First-principles data

DFT (HSE06) predicts that FeV(BO3)2 [R32] has an Eg (HSE06 starting point for G₀W₀) of 2.49 eV.